{"formula": "monoclinic HfO2", "case": "Hf-site Os (Os_Hf), charge 0, spin 1, about C1 symmetry, nucleus: Hf with 7 O at 2.04 to 2.22 Å, 3.17 Å from the atom with the most spin", "xc": "DD-PBE0 on HSE06 geometries", "remark": "hardly checked against measurements for such a metal; the isotropic part lacks core polarization", "isotropic hyperfine coupling constant of ¹⁷⁷Hf [MHz]": 11.6, "dipolar ¹⁷⁷Hf hyperfine coupling constant T (A∥ = a_iso + 2T) [MHz]": 0.48}